Relaxed structures from a DFT study of these cases:
- the reaction Si* + Hhfac(g) → Si(hfac)* + H* (on O) at a top Si atom (originally bonded to 4 O) on amorphous SiO2 with 1.4 free OH per nm²
- a top Si atom (originally bonded to 4 O) carrying 1 hfac (the surface has 1 H on its O atoms) on amorphous SiO2 with 1.4 free OH per nm²

They can include metastable forms and reference structures, such as a clean host or a free molecule. Learned potentials proposed many of the starting structures, and made any amorphous part.

A slab (C5F6H10O60Si29), relaxed in r2SCAN+rVV10 with the first 34 atoms held:
110
Lattice="12.0481 0 0 -0.1842 12.0409 0 0 0 30" pbc="T T F"
H 6.495 8.504 6
H 1.397 2.37 6.221
H 5.891 4.253 6.189
H 11.44 11.547 6.235
O 0.269 11.591 6.618
O 0.771 2.226 6.933
O 8.161 3.645 7.092
H 10.633 4.226 7.212
Si 6.606 3.958 7.436
Si 6.571 8.685 7.449
Si 0.771 0.764 7.654
O 7.192 10.182 7.744
H 2.94 4.14 7.884
Si 9.444 3.98 8.027
O 5.941 2.668 8.148
O 7.549 7.546 8.092
O 5.076 8.57 8.086
O 2.237 0.405 8.21
O 6.488 5.182 8.481
O 9.145 0.083 8.704
O 11.695 0.874 8.784
O 9.067 5.368 8.81
O 3.884 10.753 8.875
O 9.703 2.679 8.951
Si 7.654 6.183 8.968
Si 7.948 10.878 9.001
Si 3.326 0.06 9.346
Si 10.2 1.178 9.301
Si 4.285 9.267 9.312
O 8.806 9.659 9.647
O 2.968 8.441 9.835
O 6.863 11.426 10.101
O 5.329 9.28 10.562
O 2.308 11.819 10.685
Si 3.041 4.295 9.378
O 4.465 1.147 9.64
Si 5.367 2.465 9.626
O 3.031 5.882 9.609
O 4.429 3.712 10.019
O 1.829 3.606 10.216
O 6.708 2.344 10.532
O 7.335 6.408 10.535
Si 2.822 7.067 10.665
O 10.397 1.071 10.879
Si 9.127 9.461 11.263
O 1.382 6.895 11.402
O 9.119 3.208 11.606
O 11.783 3.24 11.704
O 4.067 7.138 11.711
O 10.572 10.046 11.663
Si 7.066 11.55 11.7
Si 7.7 2.463 11.77
Si 1.358 3.363 11.761
O 8.977 7.934 11.777
Si 10.485 2.326 11.9
Si 7.66 6.997 12.005
Si 5.023 8.439 11.953
O 7.987 10.3 12.076
Si 2.003 0.301 12.155
O 8.173 0.867 12.169
O 1.987 1.94 12.246
O 6.428 7.915 12.523
O 0.321 11.808 12.477
O 5.765 11.853 12.601
O 1.755 4.677 12.673
Si 1.102 6.198 12.857
O 4.264 9.443 12.931
O 6.879 3.025 12.997
Si 11.273 10.716 12.984
O 7.859 5.832 13.102
O 2.868 11.741 13.228
O 10.38 1.659 13.346
O 11.615 5.899 13.339
O 0.047 9.531 13.732
Si 9.136 0.59 13.913
O 1.634 7.322 13.912
O 10.049 11.365 13.878
Si 3.609 10.494 13.96
Si 6.197 0.002 14.26
H 11.139 2.813 14.402
O 7.6 11.676 14.393
Si 7.141 2.663 14.57
Si 1.183 8.749 14.621
O 11.685 3.564 14.701
Si 11.137 5.065 14.654
Si 7.989 5.472 14.695
O 5.995 1.525 14.846
O 8.563 1.914 14.796
O 2.509 9.674 14.801
O 9.563 5.159 14.9
O 4.841 11.1 14.863
O 7.158 4.148 15.206
O 7.457 6.665 15.632
H 7.988 7.464 15.718
O 11.896 5.822 15.922
H 11.714 8.28 16.147
O 0.603 8.529 16.102
O 9.949 7.828 16.502
F 1.967 4.838 17.201
C 11.817 5.671 17.226
F 0.373 3.424 17.593
C 9.954 7.241 17.574
C 0.785 4.684 17.797
C 10.945 6.303 18.041
F 7.926 8.381 18.08
C 8.806 7.521 18.576
F 8.172 6.384 18.893
F 0.948 4.853 19.114
H 10.967 6.065 19.095
F 9.316 8.038 19.709

A slab (C5F6H10O60Si29), relaxed in r2SCAN+rVV10 with the first 34 atoms held:
110
Lattice="12.0481 0 0 -0.1842 12.0409 0 0 0 30" pbc="T T F"
H 6.495 8.504 6
H 1.397 2.37 6.221
H 5.891 4.253 6.189
H 11.44 11.547 6.235
O 0.269 11.591 6.618
O 0.771 2.226 6.933
O 8.161 3.645 7.092
H 10.633 4.226 7.212
Si 6.606 3.958 7.436
Si 6.571 8.685 7.449
Si 0.771 0.764 7.654
O 7.192 10.182 7.744
H 2.94 4.14 7.884
Si 9.444 3.98 8.027
O 5.941 2.668 8.148
O 7.549 7.546 8.092
O 5.076 8.57 8.086
O 2.237 0.405 8.21
O 6.488 5.182 8.481
O 9.145 0.083 8.704
O 11.695 0.874 8.784
O 9.067 5.368 8.81
O 3.884 10.753 8.875
O 9.703 2.679 8.951
Si 7.654 6.183 8.968
Si 7.948 10.878 9.001
Si 3.326 0.06 9.346
Si 10.2 1.178 9.301
Si 4.285 9.267 9.312
O 8.806 9.659 9.647
O 2.968 8.441 9.835
O 6.863 11.426 10.101
O 5.329 9.28 10.562
O 2.308 11.819 10.685
Si 3.042 4.294 9.378
O 4.466 1.146 9.64
Si 5.368 2.465 9.626
O 3.034 5.881 9.608
O 4.429 3.711 10.02
O 1.829 3.605 10.215
O 6.709 2.342 10.531
O 7.336 6.407 10.536
Si 2.824 7.066 10.663
O 10.397 1.071 10.879
Si 9.125 9.461 11.263
O 1.383 6.895 11.397
O 9.119 3.208 11.606
O 11.784 3.239 11.704
O 4.066 7.138 11.711
O 10.57 10.046 11.664
Si 7.065 11.549 11.7
Si 7.7 2.463 11.77
Si 1.36 3.362 11.759
O 8.977 7.934 11.778
Si 10.485 2.326 11.899
Si 7.66 6.996 12.007
Si 5.023 8.439 11.953
O 7.985 10.299 12.077
Si 2.001 0.3 12.155
O 8.173 0.867 12.17
O 1.987 1.938 12.245
O 6.427 7.914 12.523
O 0.32 11.806 12.478
O 5.763 11.854 12.599
O 1.76 4.676 12.669
Si 1.101 6.196 12.85
O 4.263 9.442 12.931
O 6.877 3.026 12.995
Si 11.269 10.716 12.986
O 7.858 5.832 13.105
O 2.865 11.739 13.228
O 10.38 1.66 13.346
O 11.613 5.887 13.319
O 0.039 9.531 13.738
Si 9.133 0.592 13.912
O 1.623 7.32 13.909
O 10.045 11.367 13.879
Si 3.606 10.493 13.96
Si 6.194 0.004 14.259
H 11.16 2.798 14.4
O 7.596 11.678 14.393
Si 7.139 2.666 14.568
Si 11.148 5.049 14.635
Si 1.177 8.747 14.622
O 11.705 3.551 14.697
Si 8.002 5.47 14.697
O 5.992 1.528 14.845
O 8.56 1.916 14.794
O 2.504 9.671 14.798
O 9.574 5.133 14.885
O 4.836 11.102 14.862
O 7.158 4.151 15.203
O 7.505 6.672 15.638
H 8.099 7.412 15.811
O 11.908 5.819 15.894
O 0.606 8.524 16.107
H 11.726 8.251 16.174
O 9.978 7.747 16.637
F 1.979 4.62 16.907
C 11.905 5.602 17.19
F 0.377 3.34 17.609
C 0.888 4.579 17.669
C 10.043 7.123 17.687
C 11.077 6.197 18.077
F 8.012 8.189 18.319
C 8.918 7.315 18.734
F 1.245 4.81 18.938
F 8.311 6.144 18.978
H 11.154 5.918 19.118
F 9.443 7.756 19.891

A slab (C5F6H10O60Si29), relaxed in r2SCAN+rVV10 with the first 34 atoms held:
110
Lattice="12.0481 0 0 -0.1842 12.0409 0 0 0 30" pbc="T T F"
H 6.495 8.504 6
H 1.397 2.37 6.221
H 5.891 4.253 6.189
H 11.44 11.547 6.235
O 0.269 11.591 6.618
O 0.771 2.226 6.933
O 8.161 3.645 7.092
H 10.633 4.226 7.212
Si 6.606 3.958 7.436
Si 6.571 8.685 7.449
Si 0.771 0.764 7.654
O 7.192 10.182 7.744
H 2.94 4.14 7.884
Si 9.444 3.98 8.027
O 5.941 2.668 8.148
O 7.549 7.546 8.092
O 5.076 8.57 8.086
O 2.237 0.405 8.21
O 6.488 5.182 8.481
O 9.145 0.083 8.704
O 11.695 0.874 8.784
O 9.067 5.368 8.81
O 3.884 10.753 8.875
O 9.703 2.679 8.951
Si 7.654 6.183 8.968
Si 7.948 10.878 9.001
Si 3.326 0.06 9.346
Si 10.2 1.178 9.301
Si 4.285 9.267 9.312
O 8.806 9.659 9.647
O 2.968 8.441 9.835
O 6.863 11.426 10.101
O 5.329 9.28 10.562
O 2.308 11.819 10.685
Si 3.034 4.288 9.372
O 4.467 1.145 9.64
Si 5.364 2.467 9.626
O 3.024 5.876 9.599
O 4.42 3.71 10.019
O 1.816 3.581 10.187
O 6.696 2.354 10.548
O 7.321 6.421 10.531
Si 2.822 7.061 10.655
O 10.405 1.076 10.881
Si 9.131 9.455 11.263
O 1.387 6.88 11.395
O 9.118 3.206 11.596
O 11.784 3.247 11.728
Si 1.365 3.355 11.741
O 4.07 7.13 11.699
O 10.58 10.024 11.679
Si 7.071 11.546 11.699
Si 7.702 2.461 11.776
O 8.967 7.929 11.779
Si 10.483 2.33 11.907
Si 5.005 8.444 11.95
Si 7.634 7.015 12.003
O 7.998 10.302 12.074
Si 2.002 0.296 12.154
O 8.173 0.865 12.169
O 1.982 1.932 12.236
O 6.415 7.946 12.526
O 0.327 11.791 12.484
O 1.807 4.664 12.624
O 5.765 11.838 12.598
Si 1.166 6.178 12.863
O 4.218 9.434 12.924
O 6.907 3.014 13.024
Si 11.278 10.701 12.998
O 7.779 5.844 13.097
O 2.872 11.752 13.232
O 10.373 1.666 13.356
O 11.698 5.865 13.386
O 0.047 9.531 13.774
Si 9.142 0.58 13.922
O 1.689 7.357 13.861
O 10.059 11.364 13.888
Si 3.599 10.498 13.962
Si 6.018 12.021 14.256
O 7.603 11.655 14.383
H 11.301 2.747 14.465
Si 7.152 2.63 14.595
O 9.584 4.813 14.558
Si 11.171 4.951 14.616
Si 8.068 5.365 14.622
Si 1.208 8.735 14.616
O 8.566 1.874 14.839
O 11.843 3.501 14.767
O 2.495 9.706 14.829
O 5.995 1.499 14.853
O 4.844 11.08 14.86
O 7.171 4.121 15.235
O 2.093 5.028 15.449
O 7.879 6.653 15.573
O 11.514 5.805 16.016
O 0.669 8.412 16.101
H 0.001 7.723 16.162
F 4.373 4.043 16.336
H 7.735 6.517 16.511
C 2.097 4.695 16.611
C 3.398 4.126 17.228
C 11.845 5.313 17.209
C 0.984 4.787 17.547
F 3.172 2.902 17.737
F 9.621 4.818 17.771
F 3.813 4.915 18.24
C 10.715 5.476 18.205
F 10.378 6.771 18.316
H 1.128 4.45 18.563
F 11.023 5.016 19.416

A slab (C5F6H10O60Si29), relaxed in r2SCAN+rVV10 with the first 34 atoms held:
110
Lattice="12.0481 0 0 -0.1842 12.0409 0 0 0 30" pbc="T T F"
H 6.495 8.504 6
H 1.397 2.37 6.221
H 5.891 4.253 6.189
H 11.44 11.547 6.235
O 0.269 11.591 6.618
O 0.771 2.226 6.933
O 8.161 3.645 7.092
H 10.633 4.226 7.212
Si 6.606 3.958 7.436
Si 6.571 8.685 7.449
Si 0.771 0.764 7.654
O 7.192 10.182 7.744
H 2.94 4.14 7.884
Si 9.444 3.98 8.027
O 5.941 2.668 8.148
O 7.549 7.546 8.092
O 5.076 8.57 8.086
O 2.237 0.405 8.21
O 6.488 5.182 8.481
O 9.145 0.083 8.704
O 11.695 0.874 8.784
O 9.067 5.368 8.81
O 3.884 10.753 8.875
O 9.703 2.679 8.951
Si 7.654 6.183 8.968
Si 7.948 10.878 9.001
Si 3.326 0.06 9.346
Si 10.2 1.178 9.301
Si 4.285 9.267 9.312
O 8.806 9.659 9.647
O 2.968 8.441 9.835
O 6.863 11.426 10.101
O 5.329 9.28 10.562
O 2.308 11.819 10.685
Si 3.036 4.289 9.375
O 4.465 1.146 9.64
Si 5.366 2.466 9.626
O 3.023 5.876 9.603
O 4.422 3.709 10.019
O 1.819 3.59 10.201
O 6.7 2.348 10.541
O 7.311 6.427 10.525
Si 2.822 7.063 10.656
O 10.41 1.078 10.88
Si 9.127 9.446 11.266
O 1.381 6.89 11.394
O 9.114 3.204 11.595
O 11.779 3.255 11.722
Si 1.358 3.357 11.749
O 4.064 7.133 11.706
O 10.58 10.006 11.693
Si 7.073 11.545 11.7
Si 7.7 2.457 11.774
O 8.962 7.919 11.777
Si 10.48 2.332 11.907
Si 5.009 8.443 11.949
Si 7.628 7.003 12.005
O 7.998 10.299 12.074
Si 1.999 0.294 12.153
O 8.178 0.861 12.165
O 1.968 1.93 12.241
O 6.415 7.945 12.526
O 0.333 11.768 12.491
O 1.799 4.67 12.643
O 5.769 11.84 12.6
Si 1.135 6.179 12.847
O 4.221 9.438 12.917
O 6.892 3 13.016
Si 11.272 10.694 13.009
O 7.748 5.812 13.074
O 2.879 11.762 13.229
O 10.381 1.662 13.354
O 11.674 5.859 13.368
O 0.033 9.529 13.817
Si 9.143 0.585 13.923
O 1.666 7.328 13.882
O 10.06 11.365 13.896
Si 3.609 10.507 13.951
Si 6.023 12.028 14.259
H 11.369 2.735 14.448
O 7.607 11.658 14.383
O 9.573 4.74 14.503
Si 7.15 2.641 14.591
Si 11.149 4.929 14.597
Si 8.082 5.368 14.608
Si 1.214 8.723 14.611
O 11.894 3.511 14.718
O 8.565 1.881 14.828
O 2.495 9.708 14.805
O 5.999 1.503 14.859
O 4.846 11.085 14.859
O 7.16 4.133 15.217
O 7.97 6.673 15.521
F 1.924 5.16 15.72
O 11.398 5.758 16.013
O 0.699 8.289 16.084
H 8.446 6.714 16.366
H 0.62 8.979 16.745
C 1.463 5.058 16.973
C 0.068 5.674 17.099
F 1.434 3.758 17.3
F 2.336 5.661 17.786
O 9.457 6.77 17.84
C 11.706 6.098 18.316
C 10.405 6.65 18.593
H 0.362 6.033 19.133
C 10.25 7.163 20.049
F 9.021 7.588 20.297
F 11.106 8.184 20.264
F 10.553 6.192 20.93

A slab (C5F6H10O60Si29), relaxed in r2SCAN+rVV10 with the first 34 atoms held:
110
Lattice="12.0481 0 0 -0.1842 12.0409 0 0 0 30" pbc="T T F"
H 6.495 8.504 6
H 1.397 2.37 6.221
H 5.891 4.253 6.189
H 11.44 11.547 6.235
O 0.269 11.591 6.618
O 0.771 2.226 6.933
O 8.161 3.645 7.092
H 10.633 4.226 7.212
Si 6.606 3.958 7.436
Si 6.571 8.685 7.449
Si 0.771 0.764 7.654
O 7.192 10.182 7.744
H 2.94 4.14 7.884
Si 9.444 3.98 8.027
O 5.941 2.668 8.148
O 7.549 7.546 8.092
O 5.076 8.57 8.086
O 2.237 0.405 8.21
O 6.488 5.182 8.481
O 9.145 0.083 8.704
O 11.695 0.874 8.784
O 9.067 5.368 8.81
O 3.884 10.753 8.875
O 9.703 2.679 8.951
Si 7.654 6.183 8.968
Si 7.948 10.878 9.001
Si 3.326 0.06 9.346
Si 10.2 1.178 9.301
Si 4.285 9.267 9.312
O 8.806 9.659 9.647
O 2.968 8.441 9.835
O 6.863 11.426 10.101
O 5.329 9.28 10.562
O 2.308 11.819 10.685
Si 3.02 4.292 9.374
O 4.468 1.144 9.638
Si 5.358 2.472 9.626
O 3.034 5.882 9.581
O 4.401 3.704 10.017
O 1.795 3.631 10.221
O 7.302 6.43 10.525
O 6.677 2.388 10.561
Si 2.844 7.058 10.646
O 10.402 1.079 10.881
Si 9.13 9.448 11.267
O 1.417 6.894 11.394
O 9.111 3.199 11.606
O 4.094 7.114 11.687
O 10.578 10.009 11.699
Si 7.069 11.539 11.697
Si 7.699 2.448 11.78
O 11.776 3.216 11.779
Si 1.344 3.35 11.765
O 8.956 7.917 11.785
Si 10.465 2.309 11.943
Si 5.005 8.445 11.943
Si 7.609 7.019 11.996
O 8.144 0.857 12.144
O 7.997 10.294 12.072
Si 1.997 0.29 12.156
O 2.002 1.929 12.219
O 6.414 7.967 12.535
O 0.317 11.793 12.485
O 5.758 11.798 12.599
O 1.732 4.66 12.695
Si 1.092 6.186 12.824
O 4.19 9.425 12.895
Si 11.284 10.691 13.015
O 6.927 2.987 13.055
O 7.691 5.826 13.082
O 11.56 5.942 13.14
O 2.851 11.733 13.249
O 10.33 1.626 13.37
O 0.077 9.528 13.774
O 1.579 7.268 13.944
O 10.074 11.327 13.937
Si 9.165 0.554 13.972
Si 3.59 10.472 13.959
Si 6.017 11.976 14.251
O 7.608 11.626 14.377
O 9.528 4.831 14.518
Si 7.15 2.569 14.618
Si 7.968 5.315 14.594
Si 10.83 5.766 14.569
Si 1.192 8.718 14.656
F 0.943 2.453 14.789
O 2.52 9.638 14.823
O 5.983 1.449 14.856
O 8.558 1.827 14.906
O 4.844 11.034 14.856
O 10.492 7.243 15.141
O 7.136 4.066 15.261
O 11.946 4.982 15.527
H 9.61 7.334 15.534
O 7.758 6.606 15.564
C 1.077 3.016 16.004
F 2.202 3.735 16.002
H 11.86 8.06 16.204
O 0.685 8.47 16.164
C 11.92 3.905 16.286
H 7.755 6.4 16.506
F 1.205 2.032 16.897
C 11.001 3.527 17.201
O 9.613 5.458 17.294
C 9.852 4.303 17.594
H 11.151 2.571 17.682
F 8.436 2.419 17.932
C 8.853 3.556 18.515
F 7.789 4.307 18.78
F 9.447 3.228 19.675

A slab (C5F6H10O60Si29), relaxed in r2SCAN+rVV10 with the first 34 atoms held:
110
Lattice="12.0481 0 0 -0.1842 12.0409 0 0 0 30" pbc="T T F"
H 6.495 8.504 6
H 1.397 2.37 6.221
H 5.891 4.253 6.189
H 11.44 11.547 6.235
O 0.269 11.591 6.618
O 0.771 2.226 6.933
O 8.161 3.645 7.092
H 10.633 4.226 7.212
Si 6.606 3.958 7.436
Si 6.571 8.685 7.449
Si 0.771 0.764 7.654
O 7.192 10.182 7.744
H 2.94 4.14 7.884
Si 9.444 3.98 8.027
O 5.941 2.668 8.148
O 7.549 7.546 8.092
O 5.076 8.57 8.086
O 2.237 0.405 8.21
O 6.488 5.182 8.481
O 9.145 0.083 8.704
O 11.695 0.874 8.784
O 9.067 5.368 8.81
O 3.884 10.753 8.875
O 9.703 2.679 8.951
Si 7.654 6.183 8.968
Si 7.948 10.878 9.001
Si 3.326 0.06 9.346
Si 10.2 1.178 9.301
Si 4.285 9.267 9.312
O 8.806 9.659 9.647
O 2.968 8.441 9.835
O 6.863 11.426 10.101
O 5.329 9.28 10.562
O 2.308 11.819 10.685
Si 3.016 4.292 9.373
O 4.468 1.144 9.638
Si 5.355 2.474 9.625
O 3.03 5.883 9.581
O 4.396 3.705 10.016
O 1.791 3.631 10.22
O 7.304 6.429 10.526
O 6.671 2.401 10.565
Si 2.844 7.058 10.647
O 10.405 1.079 10.881
Si 9.13 9.45 11.268
O 1.417 6.896 11.395
O 9.112 3.2 11.603
O 4.095 7.114 11.686
O 10.576 10.013 11.705
Si 7.07 11.542 11.696
Si 7.699 2.449 11.779
O 11.775 3.215 11.784
Si 1.343 3.349 11.766
O 8.957 7.918 11.785
Si 10.463 2.308 11.943
Si 5.007 8.444 11.943
Si 7.612 7.018 11.996
O 8.141 0.859 12.131
O 7.997 10.295 12.073
Si 1.999 0.29 12.157
O 2.004 1.93 12.218
O 6.415 7.965 12.534
O 0.32 11.792 12.488
O 5.76 11.799 12.602
O 1.732 4.66 12.695
Si 1.093 6.187 12.825
O 4.194 9.424 12.896
Si 11.288 10.691 13.02
O 6.94 2.985 13.063
O 7.696 5.825 13.083
O 11.561 5.946 13.14
O 2.854 11.733 13.249
O 10.325 1.625 13.37
O 0.081 9.526 13.776
O 1.583 7.267 13.946
Si 9.175 0.552 13.989
Si 3.594 10.473 13.959
O 10.084 11.327 13.952
Si 6.021 11.977 14.251
O 7.614 11.627 14.375
O 9.532 4.832 14.521
Si 7.16 2.567 14.626
Si 7.972 5.315 14.597
Si 10.834 5.767 14.571
Si 1.197 8.717 14.658
F 0.94 2.444 14.789
O 2.525 9.638 14.823
O 5.992 1.449 14.861
O 8.567 1.823 14.925
O 4.848 11.035 14.856
O 10.499 7.244 15.144
O 7.143 4.064 15.267
O 11.955 4.981 15.521
O 7.757 6.606 15.564
H 9.624 7.332 15.552
C 1.089 3.018 15.996
F 2.214 3.736 15.974
H 11.87 8.056 16.208
O 0.693 8.471 16.166
C 11.935 3.908 16.286
H 7.734 6.402 16.506
F 1.228 2.042 16.896
C 11.025 3.536 17.211
O 9.631 5.463 17.294
C 9.876 4.313 17.607
H 11.181 2.584 17.699
F 8.475 2.427 17.987
C 8.892 3.575 18.548
F 7.826 4.323 18.814
F 9.5 3.266 19.706
